DFT results

Compound & System & Method & Mean Bader charge on Hf atoms [e] & Mean Bader charge on Zr atoms [e] & Mean Bader charge on O atoms [e] \\
\hline
antipolar orthorhombic (Pbca) Hf0.5Zr0.5O2 & clamped to the polar phase's (011) plane at +1% biaxial strain, in its own lowest orientation, one quasi-random Hf16Zr16O64 cell & r2SCAN+rVV10 & 2.73 & 2.69 & -1.36 \\